According to DFT (PBEsol), GaAg2NaCl6 [R3, rhombohedral] has a single-crystal elastic constant C33 of 40.21 GPa, a single-crystal elastic constant C44 of 9.13 GPa, a Hill-averaged Poisson ratio of 0.383, a longitudinal wave velocity of the polycrystalline aggregate of 3.487 km/s, an aggregate shear-wave velocity VS of 1.519 km/s and a Debye temperature from elastic wave velocities of 181.6 K.